First-principles data

| Formula | Symmetry | Case | Theory | Remark | Result |
|---|---|---|---|---|---|
| silicon (100) surface, 2×1 dimer reconstruction, with one hydrogen atom on each dimer atom | - | tricarbonyl(cycloheptatriene)molybdenum adsorbed, supercell area of 1.18 nm² | transition-state theory on optB88-vdW//r2SCAN+rVV10 | not checked against measurements | log10 of the molecular desorption rate constant in s⁻¹ at 150 °C 10.6; log10 of the molecular desorption rate constant in s⁻¹ at 250 °C 12.0; log10 of the molecular desorption rate constant in s⁻¹ at 350 °C 12.9 |
| amorphous InGaZnO4 quenched at 270 K/ps | - | O atom (bonded to 1 In, 1 Ga and 1 Zn; 3.16 Å from the defect) at interstitial H (charge -1; as H on metal; nearest metals Zn at 1.6 Å, Ga at 2.4 Å, Ga at 2.6 Å, Zn at 3.3 Å and Zn at 3.4 Å) | r2SCAN meta-GGA | not checked against measurements; a learned potential made the glass; usually not the lowest form at this charge; includes a lasting rearrangement of the glass; without the cell's charged background, about 0.2 eV higher per unit of positive charge; with the core hole its sign may differ | initial-state oxygen 1s core-electron binding energy minus its mean value in the film without defects -0.45 eV; initial-state contribution to the O 1s binding energy shift, referenced to the same atom with no defect present 0.21 eV |
| In-As bond breaking by HBr(aq) in InAs modeled as an In(OH)2(H2O)-AsH2 cluster | - | 3 additional explicit water molecules, 1 M preassociated etchant, incoming ligand binds to the metal first | ωB97M-V/C-PCM//B3LYP-D4 | this method missed its lab check; includes the metal's uptake of water; the metal may hold too few waters | product-complex free energy at 25 °C, referenced to the free reactants -18.1 kJ mol⁻¹ |
| O-for-N substitution in a monoclinic HfO2(001) stack with TaN(001) electrodes on both sides | - | at interface 1, in the electrode monolayer next to the oxide, with 5 Ta–defect bonds, 7.5×10¹³ cm⁻² | DFT (PBEsol) | one site in one model; only its sign was checked against measurements | change in electron barrier height, ΔΦ_B,n (positive = higher EWF) -0.03 eV |
| amorphous SiO2 film surface with an areal OH density of 4.1/nm² | - | reaction O-H* + SiPh(OMe)3 → O-SiPh(OMe)2* + MeOH (SiPh(OMe)3 = trimethoxy(phenyl)silane), supercell area of 1.45 nm² | r2SCAN+rVV10 | one patch of a glass that a learned potential made; the slab has a lower form | interatomic distance across the newly formed Si–O bond in the relaxed product 1.62 angstrom |
| 2H-phase WS2 (P63/mmc) with 4.17% Nb-for-W substitution (dopant concentration 7.7×10²⁰ cm⁻³) | - | layered bulk, neutral dopants in a periodic supercell, undoped r2SCAN+rVV10 lattice parameters, without SOC | HSE06 on r2SCAN+rVV10 geometries | not checked against measurements | energy of the conduction valley at 0.25 of the way from K to H relative to the band edge (undoped host) 0.122 eV; change on doping in the energy of the conduction valley at 0.25 of the way from K to H relative to the band edge 0.019 eV |
| zincblende SiC | - | Mo_Si center, defect charge +2, carrier-phonon scattering not included | PBEsol (partly with r2SCAN force constants) + T-matrix and Boltzmann transport | the same calculation in r2SCAN missed its lab check on dopants that give free carriers; the defect's scattering is probably a little low; may not be converged in the phonon mesh; from a small supercell, whose images affect the defect strongly | defect density threshold for 10% suppression of κ_ph at T = 300 K 2.1e+18 cm^-3; defect density threshold for 50% suppression of κ_ph at T = 300 K 4.6e+19 cm^-3 |
| the gas-phase reaction Sn(allyl)Cl3 → SnCl3 + allyl | - | - | a collision-limit estimate on ωB97M(2)//PBE0-D3(BJ) | not checked against measurements | log10(k∞,max/s⁻¹) at 200 °C -6.5; log10(k∞,max/s⁻¹) at 300 °C -2.1; log10(k∞,max/s⁻¹) at 400 °C 1.0 |
| barium-doped HfO2 in the polar Pca2_1 phase, Ba on 3.12% of cation sites with compensating V_O on 1.56% of O sites | - | (001)-oriented film at -2% biaxial strain, single Hf31BaO63 special quasirandom structure, lowest unconstrained polarization-switching path found for 32 formula units | r2SCAN+rVV10 | - | volume per cation site at the transition state 32.60 Å^3; calculated bandgap (at the transition state) 4.55 eV |
| gaseous BMe2(SiCl3)⁻ | - | doublet, anion of: dimethyl(trichlorosilyl)borane | ωB97X-D3(BJ) | - | distance from the boron centre to a ligand carbon atom 1.604 angstrom; R_B–Si 1.911 angstrom; C–B–C valence angle 119 °; C–B–Si angle 120 ° |
| a free-standing (001) film of 6 cation layers cut from anatase (I41/amd) TiO2 | - | at -2% biaxial strain, bare | r2SCAN+rVV10 | not checked against measurements | ⟨d_bond⟩ in cation layer 1 from the surface (both faces averaged) 1.884 angstrom; ⟨d_bond⟩ in cation layer 2 from the surface (both faces averaged) 1.931 angstrom; ⟨d_bond⟩ in cation layer 3 from the surface (both faces averaged) 1.930 angstrom |
| the reaction NH2N* → NHN* + H* on Ir(211) | - | - | harmonic transition-state theory on r2SCAN+rVV10//rev-vdW-DF2 | the same calculation in rev-vdW-DF2 missed its lab check on barriers | 200 °C forward rate constant, log10(k/s⁻¹) 5.3; 300 °C forward rate constant, log10(k/s⁻¹) 6.6; 400 °C forward rate constant, log10(k/s⁻¹) 7.4; log10 of the backward rate constant in site⁻¹ s⁻¹ at 300 °C and unit coverages 2.0 |
| one F atom replacing one O atom in amorphous In-Ga-Zn oxide (In:Ga:Zn atomic ratio 3:1:2) | - | site average | HSE06 (relaxed in HSE06) | a learned potential made the glass; not checked against measurements; the sites that gave a value needn't be typical | reaction energy ΔE for V_O (charge 0) + ½F2 → filled site (charge +1) with E_F at the conduction band minimum (negative if favourable) -4.33 eV; reaction energy ΔE for V_O (charge +2) + ½F2 → filled site (charge +1) with E_F at the conduction band minimum (negative if favourable) -4.30 eV |
| Re | P63/mmc | H trapped at a vacancy, H next to 3 Re, including the vacancy's formation, H taken from H2 gas | r2SCAN+rVV10 on rescaled r2SCAN geometries | not checked against measurements | solution energy without ZPE correction 3.03 eV; solution energy E_sol with r²SCAN ZPE 3.09 eV |
| wurtzite Al0.75Sc0.25N with Y on 16.7% of the cation sites | - | (0001) film at -2% biaxial strain, one quasi-random Al28Sc12Y8N48 cell | DFT (PBEsol) | not checked against measurements | longitudinal bulk acoustic wave velocity along the c axis, open circuit 7.96 km s⁻¹ |
| gas-phase reaction SiHMe3 + HF → SiHMe2F + CH4 | - | - | CCSD(T)//PBE0-D3(BJ) | - | ΔH(298 K) of reaction -146.4 kJ mol⁻¹ |